First-principles data

Crystal & Symmetry & Method & Result & expt. \\
\hline
GdMgPtPb & F-43m & r2SCAN+rVV10 & density 11.28 g/cm³; cohesive energy 4.32 eV/atom; states at Fermi level 0.339 per eV per atom & - \\
CrN2 & P63/mmc & r²SCAN & density 5.69 g/cm³; energy above competing phases 235 meV/atom; cohesive energy 4.70 eV/atom & - \\
Y(BH4)3 & P-43m & r2SCAN+rVV10 & density 1.27 g/cm³; energy above competing phases 60 meV/atom; cohesive energy 3.48 eV/atom & - \\
KH3PO4Cl & P21 & r2SCAN+rVV10 & density 2.06 g/cm³; energy above competing phases 4 meV/atom; cohesive energy 4.18 eV/atom & - \\
K5Sc3Mo2S10 & C2/m & r2SCAN+rVV10 & density 3.22 g/cm³; energy above competing phases 33 meV/atom; cohesive energy 4.64 eV/atom & - \\
BiF3 & I-4 & r²SCAN & density 8.07 g/cm³; energy above competing phases 39 meV/atom; cohesive energy 3.80 eV/atom & BiF3 (cubic, Fm-3m): density 8.3 g/cm³ (298 K); BiF3 (phase not stated): cohesive energy 3.47 eV per atom (heats of formation) \\
SrAuBi & P63mc & r²SCAN & density 9.13 g/cm³; cohesive energy 3.35 eV/atom; states at Fermi level 0.04 per eV per atom & - \\
CoRuF6 & R-3 & GGA-PBE & density 4.18 g/cm³; energy above competing phases -51 meV/atom; cohesive energy 4.09 eV/atom; states at Fermi level 0.80 per eV per atom & - \\
Ca2BeP2 (calcium beryllium phosphide) & Ibam & LAK & density 2.49 g/cm³ & - \\
Lu2Rh14In3 intermetallic & R-3m & r²SCAN & density 11.31 g/cm³; energy above competing phases 238 meV/atom; cohesive energy 5.03 eV/atom; states at Fermi level 1.16 per eV per atom & - \\
α-TiCl3 & - & r2SCAN+rVV10 & density 2.73 g/cm³; energy above competing phases -80 meV/atom; cohesive energy 4.20 eV/atom & density 2.66 g/cm³ (α, 293 K, pycnometry); TiCl3 (phase not stated): cohesive energy 3.93 eV per atom (heats of formation) \\
CrPSe3 & P2_1/m & r2SCAN+rVV10 & density 4.75 g/cm³; energy above competing phases 26 meV/atom; cohesive energy 3.53 eV/atom & - \\
U2Re2Os intermetallic & R-3m & r²SCAN & density 19.19 g/cm³; cohesive energy 6.86 eV/atom; states at Fermi level 1.25 per eV per atom & - \\
EuBO3 & P2_12_12_1 & r²SCAN & density 6.51 g/cm³; energy above competing phases 75 meV/atom; cohesive energy 6.33 eV/atom & - \\
RbCrH2O & R-3m & r²SCAN & density 3.89 g/cm³; cohesive energy 3.29 eV/atom & - \\
MgMnFeCl6 (magnesium manganese iron chloride) & Pnn2 & r2SCAN+U & density 2.94 g/cm³; energy above competing phases 25 meV/atom & - \\